First-principles data

CaPt2GaPb [P4/nmm]
functional: WC
density of states N(E) averaged over approximately EF ± 0.2 eV: 0.484 states/eV per atom